Crystal & Symmetry & Theory & Result & measured \\
\hline
BrClSn & Pnma & HSE06 & calculated minimum direct energy gap 3.40 eV; calculated E_gap with SO coupling 3.33 eV; calculated min. direct gap (incl. SOC) 3.33 eV & - \\
Pd8Sb & I4/mmm & r2SCAN & interband ε_2 at 3 eV 9.8; interband ε_2 at 5 eV 5.2 & - \\
ScZnInSn & Pmmm & r2SCAN & small-sphere absorption in water over the 400–700 nm range 14 μm²/μm³; small-sphere absorption in water over the 700–1350 nm range 3.7 μm²/μm³ & - \\
P₆ScZr₅ & C2/m & r2SCAN & D(E_F) 0.41 per eV per atom & - \\
Au₄In₂Y₃ & Amm2 & r2SCAN & interband ε_2 at 0.5 eV 54; interband ε_2 at 0.75 eV 32; interband ε_2 at 1 eV 24; interband ε_2 at 1.25 eV 22; interband ε_2 at 1.5 eV 25; interband ε_2 at 2 eV 20 & - \\
C₃₄H₄₂Cl₂N₂ & P1̄ & r2SCAN+rVV10 & avg. Bader vol. (C) 8.6 Å3; avg. Bader vol. (H) 6.6 Å3; avg. Bader vol. (N) 12.3 Å3; avg. Bader vol. (Cl) 32.1 Å3 & - \\
Al₅Ni₂V & I4/mmm & r2SCAN & real dielectric function ε_1(633 nm) 5.4; ε_2 at 633 nm 27 & - \\
Ce₅O₁₂Zr₂ & C2/m & r2SCAN+U & magnetisation μ_0M 0.16 T; Fermi-level spin polarization 100 % & - \\
KHgAs & P63/mmc & r2SCAN+rVV10 & real dielectric function ε_1(633 nm) 8.7; ε_2 at 633 nm 4.9 & - \\
H₄NO₃P & P2₁2₁2₁ & r2SCAN+rVV10 shifted to the HSE06 gap & real part of the refractive index for E ∥ a at 589 nm 1.53; refractive index n along [010] at λ = 589 nm 1.57; index of refraction along c at a wavelength of 589 nm 1.55 & H4NO3P (monoclinic): refractive index = 1.49 (single crystal, at 589 nm, least principal value), refractive index = 1.505 (single crystal, at 589 nm, greatest principal value) \\
Ba3Al2P4 & C2/c & r2SCAN+SOC & spin splitting ΔE_VB 0.00 meV; valence-band spin-splitting constant 0.00 eV Å; spin-orbit-induced spin splitting in the conduction band 0.00 meV; linear spin-splitting coefficient of the conduction band 0.00 eV Å & - \\
Br₃CuFr & I4/mmm & r2SCAN+rVV10 & energy separation ΔE to the next valence band 0.40 eV & - \\
P₂Sc₆Se₃Te & C2/m & r2SCAN & Fermi-level DOS including spin-orbit effects 0.35 per eV per atom & - \\
Mo₅Ta₃ & Im3̄m & r2SCAN & Fermi-level DOS including spin-orbit effects 0.47 per eV per atom & - \\
silver orthovanadate & Pmn2₁ & r2SCAN shifted to the HSE06 gap & calculated onset–gap separation (E_onset − E_gap) 0.71 eV; direct-transition absorption onset at α = 10 × 10⁴ cm⁻¹ 3.63 eV; coefficient of direct absorption for 589 nm light 0.00 per μm; maximum theoretical PV efficiency for a 0.5-micrometer-thick absorber (direct absorption only) 4.9 % & - \\
K2HfBr2Cl4 & C2/m & r2SCAN+rVV10 & electron mass in a direction 3° away from the perpendicular to the b–c plane 1.7 m₀; m_e* (3° from [001]) 3.5 m₀; electron m* (∥ b) 3.7 m₀ & - \\